Simulation summary

We ran r2SCAN+rVV10 on monoclinic Al4TiO8 (#12) and found that its calculated band-gap energy is 2.92 eV. When rhombohedral Cu4BiP10 (#160) is calculated with r²SCAN, the formation enthalpy is -0.13 eV per atom. We ran r²SCAN on orthorhombic ZrCoGe (#62) and found that its magnetic moment is 0.00 μB/atom. We ran r2SCAN+rVV10 on the (001) facet of monoclinic PbSe3 (#11) and found that its specific surface energy is 0.20 J/m². We ran r²SCAN on Hf7SiO16 (P1) and found that its formation enthalpy is -3.62 eV per atom. When the (011) facet of orthorhombic CuCrSnS4 (#74) is calculated with r²SCAN, the specific surface energy is 0.54 J/m². When the (10-10) facet of hexagonal La5Si3O13 (#176) is calculated with r²SCAN, the specific surface energy is 0.53 J/m². We ran r²SCAN on rhombohedral Hf2Zr2C3O (#166) and found that its formation enthalpy is -1.52 eV per atom.